DFT results

Crystal	Space group	Case	Functional	Remark	Result
CsCl-type CoFe	-	(110) facet, film 11.9 angstroms in thickness	PBE	-	WF 4.6 eV
AlB2-type vanadium diboride	P6/mmm, No. 191	P on the B site (P_B), 1/16 substitution	r2SCAN	-	unit-cell parameter a 3.029 Å; c 3.053 Å; mean distance between the dopant and its 3 nearest neighbours 1.861 Å; volume change per atom 4.099 %
In2Ga2AlSbAs4	Cm	-	TPSS	doubtful: it includes the strain energy of another functional's geometry	ΔE_mix vs. Cm In2Ga2AlSb5 and Cm In2Ga2AlAs5 10.14 meV/atom
YGaAlN3	P21, No. 4	(100) facet, film 5.1 angstroms in thickness	PBE	-	surface energy 1.5 J m⁻²
SiC (silicon carbide)	C2, No. 5	neutral Si antisite on the C site (Si_C) (site 3 of 3), supercell size: 30 atoms, chemical potential limit: C-rich	PBEsol+D3(BJ)	doubtful: it includes the strain energy of another functional's geometry	formation energy -1.6 eV
MgFeF4	Cmmm, No. 65	-	r2SCAN	-	net spin moment 0.7 μ_B/atom
TiGe2O6	C2	(001) surface, 11.6 Å film	PBE	-	electron affinity 4.8 eV
Ge2Si	P3m1, No. 156	neutral vacant Ge site (Va_Ge) (site 7 of 8), 36-atom supercell	PBE	doubtful	total spin moment m_s of the cell 0.354 Bohr magnetons; maximum atom-resolved spin moment 0.020 Bohr magnetons
FeNi2	I4/mmm, No. 139	Ru on the Fe site (Ru_Fe), 1/9 substitution	PBE	-	unit-cell parameter a 2.520 Å; c 10.66 Å; mean distance between the dopant and its 12 nearest neighbours 2.532 Å; volume change per atom 0.800 %
SnGeSeTe	R3m, No. 160	(11-20) facet, film 8.4 angstroms in thickness	PBEsol	-	E_vac − E_VBM 4.7 eV
Hf2CSn MAX phase	P63/mmc	-	PBEsol	-	DOS within ~0.4 eV of E_F 0.351 states/eV per atom
WGeSi	C2/m, No. 12	-	PBE	-	DOS within ~0.4 eV of E_F 0.197 states/eV per atom
chalcopyrite BeSiAs2	I-42d, No. 122	neutral vacant As site (Va_As), 32-atom supercell	r2SCAN	-	average outward displacement of the defect's nearest neighbors 0.065 Å; max. displacement of host atoms 0.387 Å
ScInN2	-	(11-20) film, about 7 Å thick	r2SCAN+rVV10	-	E_vac − E_VBM 4.7 eV
NaLaTi2O6 (sodium lanthanum titanate)	I-42m, No. 121	Ca on the Na site (Ca_Na), 1/4 substitution	PET-OMat-S (machine-learned potential)	-	substitution energy E_sub -2.6 eV
Hf2Sn2Se3S5	Cm, No. 8	-	MACE-MPA-0+D3(BJ) (machine-learned potential)	-	volume 23 Å^3/atom